According to r2SCAN+rVV10 with HSE06 band edges, a vertical MoSTe/PtSTe heterostructure of monolayers has a conduction band discontinuity ΔE_c (positive if higher in MoSTe) of 0.389 eV.
According to r2SCAN+rVV10 with HSE06 band edges, P-3m1 Ge2As2Te5(0001) on P-421m BaS3(100) has a valence band discontinuity ΔE_v (positive if higher in Ge2As2Te5) of 1.22 eV and a conduction band discontinuity ΔE_c (positive if higher in Ge2As2Te5) of -0.785 eV.
At the HSE06+SOC level, the ZnxCd1−xSe (x = 0.375)/ZnxCd1−xS (x = 0.3125) interface on InP(001) shows a conduction band discontinuity ΔE_c (positive if higher in Zn0.3125Cd0.6875S) of 0.108 eV, a valence band discontinuity ΔE_v (positive if higher in Zn0.375Cd0.625Se) of 0.461 eV, a calculated energy gap of Zn0.375Cd0.625Se of 1.62 eV and a calculated energy gap of Zn0.3125Cd0.6875S of 2.19 eV.
According to r2SCAN+rVV10, Fm-3m Pt(110) grown on P63/mmc TlInS2(10-12), lattice match 2 (remark: this method failed a lab check: work of separation) has an interface separation energy of 2.16 J/m2.